{"compound": "tetragonal ordered Mg0.2Cd0.8Se(100) surface", "space_group": "I-4", "system": "14.4 Å film", "method": "PBEsol", "surface energy per unit area [J/m^2]": 0.65}
{"compound": "tetragonal Mo6Ta(100) surface", "space_group": "I4/mmm", "system": "4.7 Å film", "method": "r2SCAN+SOC", "remark": "doubtful: it includes the strain energy of another functional's geometry", "surface energy per unit area [J/m^2]": 3.56}